| crystal | method | remark | thermochemical threshold E<sub>th</sub>(0 K) [eV] |
|---|---|---|---|
| gas-phase dissociative ionization e⁻ + YH(NEtMe)2 → Y(NEtMe)2 + H⁺ + 2 e⁻ | r2SCAN-D4//ωB97X-D3(BJ) | not checked against measurements | 16.57 |
| gas-phase dissociative ionization e⁻ + MoMe6 → MoMe5 + CH3⁺ + 2 e⁻ | CCSD(T)//ωB97X-D3(BJ) | not checked against measurements | 10.90 |
| gas-phase ion-pair formation e⁻ + La(OH)(OEt)2 → La(OH)(OEt)⁺ + OEt⁻ + e⁻ | r2SCAN-D4//ωB97X-D3(BJ) | not checked against measurements | 7.69 |
| the gas-phase dissociative ionization e⁻ + Nb(CF3)Cl4 → NbCl4⁺ + CF3 + 2 e⁻ | ωB97M-V//ωB97X-D3(BJ) | not checked against measurements | 9.33 |